Computed values

[r2SCAN+rVV10] La5Si2Sb2 [Cmce]: enthalpy of formation = -1.08 eV/atom
[r2SCAN+rVV10 shifted to the HSE06 gap] CaBiSe2F [P4/nmm]: no(589 nm) = 5.08, index of refraction for c-polarized light (589 nm) = 3.24
[r2SCAN] CoAuZn6 [P4/mmm]: Co 3d electron count per atom (filled states) = 8.0, barycentre of the filled part of the Co 3d band referenced to the Fermi energy = -2.34 eV, Au 5d electron count per atom (filled states) = 9.8, barycentre of the filled part of the Au 5d band referenced to the Fermi energy = -5.63 eV, Zn 3d electron count per atom (filled states) = 10, barycentre of the filled part of the Zn 3d band referenced to the Fermi energy = -8.00 eV
[r2SCAN] LiScPu2S4 [P2/m]: average QTAIM atomic volume of Li = 3.7 Å3, average QTAIM atomic volume of Sc = 10.7 Å3, average QTAIM atomic volume of Pu = 20.7 Å3, average QTAIM atomic volume of S = 26.6 Å3
[HSE06] Li2CuBr4 [C2/m]: calculated band gap = 2.21 eV
[r2SCAN+rVV10] MnPd2Te6 [C2/m]: DOS at the Fermi level = 0.40 per eV per atom
[r2SCAN+U] LuTiO3 [Cc]: elastic stiffness constant C46 = -0.7 GPa
[r2SCAN] Sc5ON4 [Immm]: visible light transmittance of a 10 nm film = 93 %, width of the energy range where the principal components of Re ε differ in sign = 0.00 eV, average imaginary part of the interband relative permittivity (800–2500 nm) = 3.8
[r2SCAN] ZnSnP14 [Pnma]: hole eff. mass (c direction) = 1.1 m_0, b-axis hole effective mass = 1.7 m_0, mh* along a = 1.9 m_0
[r2SCAN+rVV10] C24H22Mn3N28 [C2]: minimum nitrogen–hydrogen bond distance d_min = 1.01 Å, minimum carbon–hydrogen bond distance d_min = 1.08 Å, nearest-neighbour N–N distance = 1.15 Å, minimum carbon–nitrogen bond distance d_min = 1.29 Å, minimum manganese–nitrogen bond distance d_min = 2.11 Å
[r2SCAN+U+rVV10] VOI [Pmmn]: calculated band gap = 0.69 eV
[r2SCAN+rVV10] Na2AgPaSe4 [P2/m]: density of states effective mass for electrons = 10 m_0, NC (300 K) = 8.1e+20 cm⁻³, splitting between the lowest and second-lowest conduction bands = 0.07 eV, effective hole mass = 0.82 m_0, hole density-of-states effective mass = 1.9 m_0, NV (300 K) = 6.4e+19 cm⁻³
[r2SCAN] Sc4CoGa3 [P4/mmm]: volume dependence of the magnetic moment, ∂ln m/∂ln V = 1.54, modulus of hydrostatic compression = 87.3 GPa
[r2SCAN+rVV10] Cs3Ca2MgCl9 [P-3m1]: electron band mass = 0.92 m_0
[r2SCAN shifted to the HSE06 gap] Ca2MnP2 [Ibam]: n∞ = 2.86, optical permittivity ε_opt = 8.21, refractive index n (λ = 589 nm) = 3.47, long-wavelength birefringence = 0.179, birefringence at a wavelength of 589 nm = 0.342, direct absorption onset at α = 1 μm⁻¹ = 2.25 eV
[r2SCAN] KTiIO6 [P312]: density of states effective mass for electrons = 1.3 m_0, NC (300 K) = 3.7e+19 cm⁻³, splitting between the lowest and second-lowest conduction bands = 1.48 eV, effective hole mass = 7.9 m_0, hole density-of-states effective mass = 15 m_0, NV (300 K) = 1.4e+21 cm⁻³
[r2SCAN] CuPtSbS2 [Cmc21]: Pugh ratio (K/G) = 2.35, longitudinal sound velocity vL = 4.63 km/s, transverse elastic wave velocity vt = 2.41 km/s, Debye-averaged speed of sound = 2.70 km/s, Debye temperature (ΘD) = 300 K, glass limit of κ_lat = 0.73 W/(m K)
[r2SCAN] ZrCo2Ni4 [I4/mmm]: Zr local moment = -0.18 μB, Co local moment = 1.95 μB, Ni local moment = 0.42 μB
[r2SCAN] Sc13Sn2 [P-1]: minimum scandium–tin bond distance d_min = 2.98 Å, nearest-neighbour Sc–Sc distance = 3.05 Å
[HSE06] KHTeO3 [P-1]: calculated band gap = 4.60 eV
[r2SCAN] Hf4AuAlN2 [P-6m2]: Hf 5d electron count per atom (filled states) = 2.8, barycentre of the filled part of the Hf 5d band referenced to the Fermi energy = -2.97 eV, Au 5d electron count per atom (filled states) = 9.5, barycentre of the filled part of the Au 5d band referenced to the Fermi energy = -4.88 eV, Al 3p electron count per atom (filled states) = 2.2, barycentre of the filled part of the Al 3p band referenced to the Fermi energy = -2.63 eV
[r2SCAN+rVV10] Cs2LiVS4 [Fddd]: average QTAIM atomic volume of Cs = 38.5 Å3, average QTAIM atomic volume of Li = 3.5 Å3, average QTAIM atomic volume of V = 9.6 Å3, average QTAIM atomic volume of S = 37.2 Å3
[r2SCAN] Hf2AgGa3 [Cm]: Ga 4p electron count per atom (filled states) = 2.4, barycentre of the filled part of the Ga 4p band referenced to the Fermi energy = -3.57 eV
[r2SCAN+rVV10] IrBr3 [P-31m]: energy separation ΔE to the next valence band = 0.11 eV
[r2SCAN] Rh6CuGa5 [Cmmm]: bulk modulus = 214 GPa
[HSE06] CaMn(SO4)2 [P-3m1]: largest unsigned sphere-projected magnetic moment among manganese sites = 4.30 μB
[r2SCAN+U] UNp2O6 [Immm]: Np 5f electron count per atom (filled states) = 3.7, centre of gravity of the occupied Np 5f states with respect to the top of the valence band = -1.81 eV, O 2p electron count per atom (filled states) = 4.7, centre of gravity of the occupied O 2p states with respect to the top of the valence band = -4.14 eV
[r2SCAN] Sc2AsSe [R-3m]: partial DOS of Sc 3d states at EF per eV and Sc atom = 0.73, partial DOS of As 4s states at EF per eV and As atom = 0.004, partial DOS of As 4p states at EF per eV and As atom = 0.059, partial DOS of Se 4p states at EF per eV and Se atom = 0.069
[r2SCAN+rVV10] Ca2CuSb2 [Cmc21]: plasma frequency ωp = 2.53 eV, Fermi velocity vF (rms) = 3.52 ×10⁵ m/s, ρλ = 28.8 ×10⁻¹⁶ Ω m², lowest plasma frequency ωp = 1.94 eV, maximum Drude plasma frequency = 3.17 eV, best-axis ρλ = 19.7 ×10⁻¹⁶ Ω m²
[r2SCAN] CrRh2 [I4/mmm]: C_abs/V of a small sphere in water (400–700 nm) = 8.5 μm²/μm³, C_abs/V of a small sphere in water (700–1350 nm) = 2.4 μm²/μm³
[r2SCAN+rVV10] Rb3LaAc2Te6 [C2/m]: EFG tensor eigenvalue Vzz for La = 1.47 ×10²¹ V/m², ηQ(La) = 0.02, La quadrupolar coupling magnitude = 7.33 MHz, highest-frequency La NQR line = 1.57 MHz, EFG tensor eigenvalue Vzz for Ac = 5.45 ×10²¹ V/m², ηQ(Ac) = 0.01
[r2SCAN+U] NaMnMoF6 [P-31c]: me* (∥ ab) = 0.57 m_0, electron m* (∥ c) = 0.62 m_0